Task: estimate the r2SCAN on HSE06 geometries result for the Sn_Ga–As_Ga center in GaAs (charge 0, spin 1/2, about Cs symmetry, nucleus: Sn with 4 As at 2.57 to 2.61 Å, part of the defect, 4.87 Å from the atom with the most spin) (remark: rough, as it's sensitive to the k-mesh; the isotropic part lacks core polarization).
Answer: ¹¹⁹Sn isotropic hyperfine parameter 2.32 MHz and A_dip(¹¹⁹Sn) (A∥ = A_iso + 2A_dip) -3.30 MHz

Task: estimate the r2SCAN on HSE06 geometries result for the In_Sn–In_Sn center in rutile SnO2 (charge -1, spin 1/2, about Cs symmetry, nucleus: Sn with 6 O at 2.03 to 2.07 Å, 4.68 Å from the atom with the most spin) (remark: the isotropic part lacks core polarization).
Answer: ¹¹⁹Sn isotropic hyperfine parameter 27.4 MHz and A_dip(¹¹⁹Sn) (A∥ = A_iso + 2A_dip) 0.50 MHz

Q: What does PBEsol on HSE06 geometries give for In on Hf's site next to Sn on Hf's site in monoclinic HfO2 (space group P21/c) (charge 0, spin 1/2, about C1 symmetry, nucleus: Sn with 7 O at 2.03 to 2.44 Å, part of the defect, 5.22 Å from the atom with the most spin) (remark: a lower, rearranged state exists; the isotropic part lacks core polarization)?
A: The ¹¹⁹Sn isotropic hyperfine parameter is 5.03 MHz and the A_dip(¹¹⁹Sn) (A∥ = A_iso + 2A_dip) is -0.11 MHz.